DFT results

## tetragonal BaCa₂LaAu (P4/mmm, No. 123)
r²SCAN results
V/N: 41.6 A^3/atom

## In3AlAs2Bi2 (P3m1)
PET-OMat-S (machine-learned potential) results
V/N: 33.0 A^3/atom

## tetragonal LaCo₅Al₂ (I4/mmm, No. 139)
HSE results
remark: doubtful
V/N: 15.7 A^3/atom

## rhombohedral ordered MgSe₀.₂₅Te₀.₇₅ (R3m, No. 160), biaxial ε_∥ = -2.4%, (0001) plane
r²SCAN results
V/N: 30.9 A^3/atom

## rhombohedral InAl₃P₂Sb₂ (R3m, No. 160), biaxial ε_∥ = +0.5%, (0001) plane
r²SCAN+D4+SOC results
V/N: 26.0 A^3/atom

## monoclinic MgSiP₂O₈ (C2/m, No. 12)
r²SCAN results
V/N: 10.0 A^3/atom

## tetragonal Al₄Pb (I4/m, No. 87)
HSE results
V/N: 19.9 A^3/atom

## trigonal Bi₄As₂S₃ (P3̄m1, No. 164)
sX-LDA results
V/N: 25.6 A^3/atom

## orthorhombic K₂Na₂TiTe₄ (C222, No. 21), biaxial ε_∥ = +2%, (100) plane
MACE-MPA-0+D3(BJ) (machine-learned potential) results
V/N: 37.7 A^3/atom

## monoclinic Ga₄BAs₃Sb₂ (Cm, No. 8)
r²SCAN results
V/N: 22.9 A^3/atom

## cubic CrFeCoSi (F4̄3m, No. 216)
r²SCAN-L results
remark: doubtful
V/N: 11.1 A^3/atom

## MgZn4S2Se3 (R3m)
PET-OMAD-S+D3(BJ) (machine-learned potential) results
V/N: 21.1 A^3/atom